DFT results

Al$_2$LuYO$_6$ (space group I-42m); HSE06@PBE; calculated energy gap: 5.68 eV